Simulation summary

formula; symmetry; method; result
triclinic SnSiGe2O8; P-1, no. 2; DFT-PBE; mean distance from Si to its 6 nearest neighbours 1.838 Å
monoclinic ordered Ge0.25Si0.75O2; P2/m, no. 10; DFT-PBEsol; mean distance from Si to its 6 nearest neighbours 1.792 Å
monoclinic GeSnSi2O8; P2/m, no. 10; DFT-PBEsol; "mean distance from Si to its 6 nearest neighbours 1.814 Å; mean distance from Sn to its 6 nearest neighbours 2.024 Å"
monoclinic Ta2WPtSi3Ge; Pm, no. 6; DFT-PBE; "mean distance from Si to its 6 nearest neighbours 2.594 Å; mean distance from Ge to its 6 nearest neighbours 2.644 Å"